DFT results

Task: estimate the TASK result for O vacancy decorated with 2 H atoms near the amorphous SiO2/amorphous InGaZnO4 interface (2.2 Å deep in a-InGaZnO4, measured from interface 1) (remark: one site in one model; one charge is only metastable; the glass itself may hold the carrier; the passivant doesn't stay bonded at the defect; includes a wider rearrangement of the stack; an unsure charge correction; the same calculation in HSE06 missed its lab check).
Answer: transition level above valence band of amorphous InGaZnO4 (+4/+3) 3.28 eV

Q: What does TASK give for O-vacancy defect near the interface of an amorphous Al2O3 film on amorphous InGaZnO4 (a-InGaZnO4 side, 3.9 Å from interface 2, local coordination 3 Ga + 1 Zn) (remark: one site in one model; a metastable level in HSE06; the glass itself may hold the carrier; an unsure charge correction; the same calculation in HSE06 missed its lab check)?
A: The transition level above valence band of amorphous InGaZnO4 (+1/0) is 1.97 eV.